First-principles data

Q: What does r²SCAN+U give for orthorhombic VNaO2 (Pnma)?
A: The calculated density is 3.55 g/cm3 and the energy relative to the most stable decomposition products is 145 meV per atom.

Task: estimate the DFT (PBE) result for orthorhombic CaBrCl (Cmmm).
Answer: calculated density 2.71 g/cm3 and cohesive energy per atom 3.82 eV per atom

Task: estimate the r2SCAN meta-GGA result for hexagonal Sr3BO3P (P6_3/mmc).
Answer: calculated density 3.83 g/cm3, energy relative to the most stable decomposition products -44 meV per atom and cohesive energy per atom 5.51 eV per atom

Task: estimate the r2SCAN meta-GGA result for tetragonal Pt3Hf2 (I4/mmm).
Answer: calculated density 17.76 g/cm3, energy relative to the most stable decomposition products 10 meV per atom, cohesive energy per atom 7.14 eV per atom and electronic DOS g(E_F) 0.40 per eV per atom

Q: What does r2SCAN meta-GGA give for tetragonal Rh2Ra7O11 (I4/mmm)?
A: The calculated density is 8.85 g/cm3, the energy relative to the most stable decomposition products is 10 meV per atom, the cohesive energy per atom is 4.79 eV per atom and the electronic DOS g(E_F) is 0.34 per eV per atom.

Q: What does DFT (PBE) give for cubic Al6CoSr2 (Fm-3m)?
A: The calculated density is 3.60 g/cm3, the cohesive energy per atom is 3.40 eV per atom and the electronic DOS g(E_F) is 0.42 per eV per atom.

Task: estimate the r2SCAN meta-GGA result for orthorhombic IrMn2 (Pnma).
Answer: calculated density 12.07 g/cm3, energy relative to the most stable decomposition products -7 meV per atom, cohesive energy per atom 4.93 eV per atom and electronic DOS g(E_F) 0.45 per eV per atom

Task: estimate the r²SCAN+rVV10 result for cubic K2GeBr6 (Fm-3m).
Answer: calculated density 3.88 g/cm3, energy relative to the most stable decomposition products 39 meV per atom and cohesive energy per atom 2.86 eV per atom

Task: estimate the r2SCAN meta-GGA result for cubic HgF2 (Fm-3m).
Answer: calculated density 9.28 g/cm3, energy relative to the most stable decomposition products -220 meV per atom and cohesive energy per atom 2.35 eV per atom
Experimentally, it has a cohesive energy of 2.25 eV per atom (heats of formation).

Q: What does r2SCAN meta-GGA give for monoclinic MgSr2Ge2O7 (C2/c)?
A: The calculated density is 4.82 g/cm3 and the cohesive energy per atom is 5.28 eV per atom.

Q: What does r2SCAN meta-GGA give for tetragonal ZrSc2H6 (I4/mmm)?
A: The calculated density is 3.82 g/cm3, the energy relative to the most stable decomposition products is -14 meV per atom, the cohesive energy per atom is 3.81 eV per atom and the electronic DOS g(E_F) is 0.20 per eV per atom.

Q: What does r²SCAN+U give for triclinic TiGaF6 (P-1)?
A: The calculated density is 3.84 g/cm3 and the energy relative to the most stable decomposition products is 0 meV per atom.